First-principles data

Crystal	Space group	System	Theory	Remark	Result
HfWO4	I-4m2	-	r²SCAN	-	ρ_calc 8.90 g cm⁻³; decomposition energy ΔEd (compound minus competing phases) 249 meV atom⁻¹; cohesive energy per atom 6.99 eV per atom; electronic DOS g(EF) 0.15 per eV per atom
ruthenium copper silicide (Ru₂Cu₄Si)	I4/mmm	-	r²SCAN	-	cell volume per atom 12.1 Å³/atom
Ti-Ta-Mn compound TiTaMn₆	Pmm2	-	r²SCAN	-	site magnetic moment (max.) 3.58 μB; saturation magnetization 0.00 T; abs(P(EF)) 0.00 %; ferromagnetic stabilization energy relative to the lowest competing magnetic order -35.1 meV per magnetic atom
MoCrRu₄ZnAl	P4/mmm	(1 1 2)-oriented surface	GGA-PBEsol	-	surface energy 2.64 J/m2
zinc zirconium sulfide (Zn₂ZrS₄)	Cm	-	r²SCAN+rVV10	-	magnetic moment 0.00 μB/atom
Cu4HfO4	P21/c	-	r²SCAN	-	theoretical band-gap energy 0.90 eV
cobaltous bromide (CoBr₂)	Pna2₁	(0 1 1)-oriented surface	r²SCAN+rVV10	may be polar	surface energy 0.43 J/m2
delafossite CuCoO₂	R3̄m	-	r²SCAN	-	heat of formation -1.11 eV per atom
rubidium platinum chromium selenide (Rb₂PtCr₂Se₄)	Fmmm	-	r²SCAN+rVV10	-	shear modulus G 11 GPa; tensile modulus 30 GPa
terbium iridium hydride (TbIrH₃)	Cmcm	-	r²SCAN	-	heat of formation -0.73 eV per atom
strontium manganese oxide (Sr₂MnO₃)	Pmn2₁	-	r²SCAN	-	magnetic moment 0.00 μB/atom
strontium scandium vanadium oxide (Sr₄ScV₃O₁₂)	Im3̄m	-	r²SCAN	-	ρ_calc 5.21 g cm⁻³; decomposition energy ΔEd (compound minus competing phases) 41 meV atom⁻¹; cohesive energy per atom 6.10 eV per atom; electronic DOS g(EF) 0.19 per eV per atom